We ran r2SCAN on Cs2SnBrClI4 (I4mm) (-1.5% biaxial strain in the (001) plane) (remark: doubtful) and found that its hole mass (harmonic mean over directions) is 0.781 m_e.
We ran BLYP on PbZnSSe (R3m) and found that its hole mass (harmonic mean over directions) is 1.370 m_e.
We ran r2SCAN on SrAl₂ZrO₆ (I-42m) and found that its hole mass (harmonic mean over directions) is 1.012 m_e.
We ran PBEsol on CsRbAl₂BrCl₅ (Imm2) (remark: doubtful) and found that its hole mass (harmonic mean over directions) is 0.792 m_e.
When Y2ScAlO6 (P-6m2) (at 3 GPa) is calculated with MS2, the hole mass (harmonic mean over directions) is 1.413 m_e.
When InBiF4 (Cmmm) is calculated with PBEsol (remark: doubtful), the hole mass (harmonic mean over directions) is 0.861 m_e.
When TaNbO5 (Pmc21) (+1.5% uniaxial strain along [010]) is calculated with PBE (remark: doubtful), the hole mass (harmonic mean over directions) is 5.385 m_e.
When ordered Ge₀.₁₂₅Si₀.₈₇₅C (P3m1) (+2% uniaxial strain along [0001]) is calculated with GFN1-xTB (tight binding), the hole mass (harmonic mean over directions) is 0.956 m_e, the energy relative to the unstrained cell is 5.727 meV/atom and the uniaxial stress, positive in tension is 7.999 GPa.
When LaTaO₄ (P2/c) is calculated with TPSS, the hole mass (harmonic mean over directions) is 1.906 m_e.
We ran mBJ on Hg₂Zn₃S₄Se (Imm2) and found that its hole mass (harmonic mean over directions) is 0.523 m_e.
When WMoO4 (P-3m1) is calculated with rev-vdW-DF2, the hole mass (harmonic mean over directions) is 0.516 m_e.
When a 2D sheet of InSbSeTe₂ (+6% biaxial strain in its plane) is calculated with revPBE, the hole mass (harmonic mean over directions) is 0.794 m_e, the energy relative to the unstrained cell is 49.61 meV/atom and the mean in-plane stress, positive in tension is 3.565 N/m.